According to DFT (r2SCAN), an As-for-S substitution (As_S) in rhombohedral AuGaS2 in #166 (1 of 14 replaced) has a substitution energy of 2.07 eV. At the MACE-MPA-0+D3(BJ) (machine-learned potential) level, a vanadium-for-Hf substitution in monoclinic Hf2ZrTiSe8 in #10 (1 of 6 replaced) shows a substitution energy of 2.33 eV. At the DFT (r2SCAN) level, a neutral Mn-site vacancy (V_Mn) in orthorhombic Mg3MnN3 in #63 (28-atom supercell) shows a theoretical widest gap near the Fermi level of 0.372 eV and a theoretical gap between filled and empty levels of 0.248 eV. At the DFT (r2SCAN) level, the (11-20) surface of SrTiF6 in R-3m (3.6 Å film) shows a surface energy of 0.28 J/m2. According to DFT (PBEsol), a F-for-O substitution (F_O) (4-fold site) in tetragonal Ba2UCuO6 in #87 (1 of 18 replaced) has a net spin moment of the cell of 2 μB and a largest spin moment on one atom of 0.467 μB. At the DFT (PBEsol) level, a neutral Sb-site vacancy (V_Sb) (next to 2 Ba, 3 Ga and 1 Sn) in monoclinic BaGaSnSb3 in #11 (24-atom supercell) shows a density of states within about 0.4 eV of the Fermi level of 0.404 states/eV per atom. According to DFT (PBEsol), a (0001) thin film of Co2AlGe2 (about 9 Å thick, orientation given in the ordered crystal's axes, with gallium in place of the outermost germanium) has a work function of 4.80 eV. According to AM05, neutral Li in an interstitial position (Li_i) in trigonal CsKSeF6 in #149 (pure-element reservoirs, 27-atom supercell) has a defect formation energy of 0.14 eV. At the DFT (r2SCAN) level, Bi substituting for Sn in Pd2Sn in Pnma (1 in 8) shows a density of states within about 0.4 eV of the Fermi level of 0.361 states/eV per atom. At the hybrid DFT (HSE06) level, a neutral Pt-site vacancy (V_Pt) (site 6 of 7) in orthorhombic Pt13Ag3 in #38 (32-atom supercell, Pt-rich conditions) (remark: doubtful: it includes the strain energy of another functional's geometry) shows a defect formation energy of 1.08 eV. According to HLE17, orthorhombic In2MnTeO8 in #65 has a largest spin moment on one atom of 3.120 μB. According to SCAN+rVV10, a neutral Ta-site vacancy (V_Ta) (next to 3 Se and 3 Te) in trigonal TaWSe2Te2 in #156 (36-atom supercell) has a density of states within about 0.4 eV of the Fermi level of 0.341 states/eV per atom. According to rev-vdW-DF2, an Al-for-Cr substitution (Al_Cr) in beta-dichromium nitride (1 of 18 replaced) has a density of states within about 0.4 eV of the Fermi level of 1.031 states/eV per atom. According to GW (G₀W₀@r2SCAN), tetragonal K2CaCdSb2 in #115 has a theoretical widest gap near the Fermi level of 1.230 eV and a theoretical gap between filled and empty levels of 1.230 eV. At the PET-OMat-S (machine-learned potential) level, orthorhombic V2ZnHg3Ga2 in #69 shows a volume of 17.4 Å³/atom. According to DFT (r2SCAN), a S-for-C substitution (S_C) (site 1 of 2) in rhombohedral Si6C in #160 (1 of 8 replaced) has a lattice constant a of 3.685 Å, a lattice constant c of 63.17 Å, a mean distance from the doped site to its 4 nearest neighbours of 2.662 Å and a change in volume per atom of 2.129 %.